Computed values

- La1 Ni1 Sb1 (P6_3/mmc), compare: mixture: PBEsol against the same mixture energy in PBEsol above the mixture of its competing phases -46 meV per atom